Q: What does PBE0-D3(BJ) give for gaseous [BeMe2]2?
A: The shortest Be-C bond length (center to ligand) is 1.703 Å, the maximum Be-C distance between the central atom and its ligands is 1.834 Å, the intrinsic atomic orbital (IAO) charge of the central Be atom is 1.48 e, the net atomic charge of the central beryllium atom by Bader partitioning is 1.68 e and the separation of the two central atoms is 1.990 Å.

Task: estimate the CCSD(T)//PBE0-D3(BJ) result for the gas-phase reaction WO2(OiPr)2 → WO2(OH)(OiPr) + propene (remark: not checked against measurements).
Answer: ΔH‡ (298 K), one step 217.1 kJ mol⁻¹

Q: What does rev-vdW-DF2 give for an adlayer of CO on Al/Co-terminated CoAl(110) (0.91 nm² cell)?
A: The work function Φ at 1.1 nm⁻² is 5.23 eV, the q<sub>Bader</sub> per adsorbate (average, 1.1 nm⁻²) is -0.33 e, the work function Φ at 6.6 nm⁻² is 5.87 eV, the q<sub>Bader</sub> per adsorbate (average, 6.6 nm⁻²) is -0.31 e, the work function Φ at 8.8 nm⁻² is 5.98 eV and the q<sub>Bader</sub> per adsorbate (average, 8.8 nm⁻²) is -0.30 e.

Task: estimate the LAK on r²SCAN geometries result for an In atom (neighbours O at 2.15, 2.15, 2.22, 2.33 and 2.44 Å; H at 1.91 Å; nearest metal Zn at 3.16 Å; 1.91 Å from the defect) at interstitial H (charge -1; as H on metal; nearest metals In at 1.9 Å, In at 2.1 Å, In at 3.6 Å, In at 3.7 Å and In at 3.8 Å) in amorphous In-Zn oxide (In:Zn = 2:1) (remark: such values missed their lab check, which had only other elements; a learned potential made the glass; usually not the lowest form at this charge).
Answer: quadrupole coupling constant C_Q of ¹¹⁵In 244 MHz and electric field gradient asymmetry parameter 0.41

Q: What does ωB97M-V//r²SCAN+rVV10 give for GeCl4 adsorbed on SiO<sub>2</sub> (amorphous, dried, strained exposed Si, 1.4 free OH/nm²) (in-plane cell area 1.45 nm²) (remark: not checked against measurements; one patch of a glass that a learned potential made; the slab has a lower form)?
A: The energy of molecular adsorption, with negative values meaning bound is -0.63 eV.

Q: What does CCSD(T)//ωB97X-D3(BJ) give for the gas-phase dissociative ionization e⁻ + MgEtCl → MgEt⁺ + Cl + 2 e⁻ (remark: not checked against measurements)?
A: The minimum energy thermochemically required for the reaction at 0 K is 11.29 eV.

Task: estimate the r²SCAN with semicore states result for an O atom (bonded to 2 In and 2 Zn at 1.99 to 2.17 Å) in amorphous multicomponent oxide with In, Ga and Zn cations in a mole ratio of 1:1:4 (quenched structure 4, no defects) (remark: such values missed their lab check; a learned potential made the glass).
Answer: ¹⁷O C_Q 2.36 MHz

Q: What does PBEsol (partly with r²SCAN force constants) + T-matrix and Boltzmann transport give for C in an interstitial position in Si (q = +1, S = 1/2, n<sub>def</sub> = 1 × 10²⁰ cm⁻³, no scattering by free electrons or holes) (remark: the same calculation in r2SCAN missed its lab check on dopants that give free carriers; leaves out scattering by the defect's spin or reorientation; from a small supercell, whose images affect the defect strongly)?
A: The average defect scattering rate of 1 THz phonons from the force-constant difference alone is 0.69 ns⁻¹, the average defect scattering rate of 1.5 THz phonons from the force-constant difference alone is 6.0 ns⁻¹, the average defect scattering rate of 2 THz phonons from the force-constant difference alone is 77 ns⁻¹, the average defect scattering rate of 3 THz phonons from the force-constant difference alone is 140 ns⁻¹, the average defect scattering rate of 4 THz phonons from the force-constant difference alone is 88 ns⁻¹ and the average defect scattering rate of 6 THz phonons from the force-constant difference alone is 96 ns⁻¹.

Task: estimate the r²SCAN+rVV10 result for a wurtzite-type GaN(0001) capacitor with N-terminated TiN(111) electrodes at zero bias (single-domain film of 8 cation layers, sharp interfaces, rocksalt TiN electrodes strained to the film lattice) (remark: not checked against measurements; the electrode is strained by up to 6.6%; an electrode reconstructed; sensitive to the k-mesh).
Answer: E<sub>⊥</sub> in the film (normal to the film plane, negative if opposing P) -0.6 MV/cm

Q: What does ωB97X-D3(BJ) give for gaseous Se(OH)(OEt)⁻ (doublet, anion of: ethoxo(hydroxo)selenium)?
A: The shortest distance from the central selenium atom to a ligand oxygen atom is 1.987 Å, the maximum Se–O distance (central atom to ligand) is 2.016 Å and the angle between two Se–O bonds is 162 deg.

Task: estimate the detailed balance with unit sticking on r²SCAN+rVV10//rev-vdW-DF2 result for HF on the Si-terminated IrSi(011) surface (axes b < a < c) (remark: the same calculation in rev-vdW-DF2 missed its lab check on binding energies).
Answer: lg(k<sub>des</sub>/s⁻¹) at T = 200 °C 10.1, lg(k<sub>des</sub>/s⁻¹) at T = 300 °C 10.7 and lg(k<sub>des</sub>/s⁻¹) at T = 400 °C 11.1

Q: What does r²SCAN on HSE06 geometries give for F in an interstitial position paired with H in an interstitial position in bixbyite In<sub>2</sub>O<sub>3</sub> (charge +1, spin 1/2, about C1 symmetry, nucleus: In with 6 O at 2.10 to 2.22 Å, 2.22 Å from the atom with the most spin) (remark: the defect's images may have set the spin's place; the isotropic part lacks core polarization)?
A: The isotropic hyperfine coupling constant a<sub>iso</sub> for ¹¹⁵In is -217 MHz and the anisotropic ¹¹⁵In hyperfine interaction constant b (A∥ = a + 2b) is 4.51 MHz.

Q: What does transition-state theory on rev-vdW-DF2//r²SCAN+rVV10 give for the reaction AsH3(g) → AsH2* + H* (dissociative adsorption; AsH2 goes to the Si atom and H to the Ge atom) at the two atoms of one dimer (bare Ge and bare Si) on clean Ge(001)-2×1 (2.56 nm² cell) (remark: r2SCAN+rVV10 missed its lab check on barriers)?
A: The log10 r (r in s⁻¹ per free site), from the gas phase at 1 Torr and 300 °C is 2.6, the log10 r (r in s⁻¹ per free site), from the gas phase at 1 Torr and 400 °C is 2.6, the log10 r (r in s⁻¹ per free site), from the gas phase at 1 Torr and 500 °C is 2.6, the log k (base 10, s⁻¹) referenced to the adsorbed state, T = 300 °C is 7.5, the log k (base 10, s⁻¹) referenced to the adsorbed state, T = 400 °C is 8.2 and the log k (base 10, s⁻¹) referenced to the adsorbed state, T = 500 °C is 8.8.

Task: estimate the HSE06 on r²SCAN geometries result for a Zn atom (bonded to 3 O; to 5 O without the defect; 2.36 Å from the defect) at an O vacancy holding two H (charge +2; as one H on metal and a hydroxyl; the missing O was bonded to 1 Ga and 3 Zn; nearest metals Ga at 1.7 Å, Zn at 2.1 Å, Zn at 2.2 Å, Zn at 2.7 Å and Ga at 3.0 Å) in amorphous In-Ga-Zn oxide (In:Ga:Zn = 1:3:2) (remark: such values missed their lab check; a learned potential made the glass; includes a lasting rearrangement of the glass).
Answer: nuclear quadrupole coupling constant C_Q of ⁶⁷Zn 44.2 MHz

Q: What does r2SCAN give for an O atom (bonded to 3 In and 1 Zn; to 2 In, 1 Ga and 1 Zn without the defect; 2.66 Å from the defect) at interstitial H (charge -1; as H on metal; nearest metals In at 1.8 Å, Zn at 1.9 Å, Zn at 1.9 Å, Zn at 2.3 Å and Ga at 3.2 Å) in amorphous multicomponent oxide with In, Ga and Zn cations in a mole ratio of 2:1:1 (remark: not checked against measurements; a learned potential made the glass; usually not the lowest form at this charge; without the cell's charged background, about 0.2 eV higher per unit of positive charge; with the core hole its sign may differ)?
A: The O 1s XPS binding energy shift (initial-state approximation) referenced to the mean of all O sites in the defect-free film is -0.30 eV and the change in the atom's initial-state O 1s binding energy on introducing the defect is -0.10 eV.

Q: What does r2SCAN give for an H atom (neighbours In at 1.95 Å (which has 5 O); nearest O at 2.05 and 2.26 Å) with the most spin in its sphere at interstitial H (charge 0; as H on metal; nearest metals In at 1.9 Å, Ga at 2.3 Å, In at 2.5 Å, Ga at 2.9 Å and In at 3.1 Å) in amorphous indium gallium oxide with an atomic In:Ga ratio of 1:1 (remark: a learned potential made the glass; the structure isn't a minimum in HSE06; this form is never the stable one in HSE06)?
A: The isotropic hyperfine coupling a<sub>iso</sub>(¹H) is 955 MHz, the principal value of A(¹H) with the smallest magnitude is 949 MHz, the ¹H hyperfine coupling tensor principal component (intermediate in magnitude) is 955 MHz and the largest-magnitude principal value of the ¹H hyperfine tensor is 960 MHz.